First-principles data

Pb₂CdSnSe₄ in R3m, (11-20) facet, 6.3 Å thick film by SG4 => electron affinity 4.24 eV
CsKCdSn in Amm2, neutral Kᵢ, 32-atom cell, μi = μi(pure element) by PBEsol+D3 (remark: doubtful: it includes the strain energy of another functional's geometry) => defect formation energy 0.35 eV
CdZn₂O₃ in I-4m2, Fe_Zn, 1-in-10 replacement by r2SCAN+rVV10 (remark: doubtful: the moment doesn't fit the electron count, so bands are partly filled on this k-mesh) => net spin moment of the cell 4.889 μB, largest spin moment on one atom 3.819 μB
HfZrS2Te2 in P2/m, sheet, 3 layers by rev-vdW-DF2 => work function 5.23 eV
ilmenite-type ZnGeO3 in R-3, Te substituting for Zn, 1 in 8 by HSE06 => lattice constant a 5.022 Å, lattice constant c 14.19 Å, mean distance from the doped site to its 3 nearest neighbours 2.097 Å, change in volume per atom 4.497 %
ZrAuGe₂ in P4/nmm by PBEsol => lowest optical phonon at the zone centre (negative if imaginary) 32.43 cm⁻¹
CdMn₂Br₆, two-dimensional (2D) nanosheet by r²SCAN => electron affinity 3.73 eV
TiNi4Al5 in P4/mmm, (110) surface, 6.0 Å film by HSE12s => computed band gap 0.00 eV